DFT results

Task: estimate the DFT-r2SCAN result for F-terminated diamond(100) contacted by Au2Ga.
Answer: energy per unit interface area -3.71 J/m2

Q: What does DFT-r2SCAN give for 6H-SiC(0001) contacted by Ti2Pd3?
A: The energy per unit interface area is 1.39 J/m2.

Q: What does DFT-r2SCAN give for N-terminated diamond(100) contacted by YPt3?
A: The energy per unit interface area is 2.85 J/m2.

Task: estimate the DFT-r2SCAN result for InGaP2(001) contacted by W2B.
Answer: energy per unit interface area 1.27 J/m2

Task: estimate the DFT-r2SCAN result for 3C-SiC(100) contacted by LaZn4.
Answer: energy per unit interface area 1.17 J/m2

Task: estimate the DFT-r2SCAN result for AlN(0001) contacted by PdH.
Answer: energy per unit interface area 0.85 J/m2

Task: estimate the DFT-r2SCAN result for Si(110) contacted by CoSi2, with interfacial Al.
Answer: energy per unit interface area 1.00 J/m2

Q: What does DFT-r2SCAN give for SiGe(110) contacted by Hf2Pd?
A: The energy per unit interface area is 0.37 J/m2.

Task: estimate the DFT-r2SCAN result for SiGe(110) contacted by IrGa.
Answer: energy per unit interface area 0.30 J/m2

Task: estimate the DFT-r2SCAN result for InP(110) contacted by HfC.
Answer: energy per unit interface area 0.55 J/m2

Task: estimate the DFT-r2SCAN result for InAlP2(001) contacted by TiH2.
Answer: energy per unit interface area 0.57 J/m2

Q: What does DFT-r2SCAN give for 6H-SiC(000-1) contacted by Cr3Si?
A: The energy per unit interface area is 2.72 J/m2.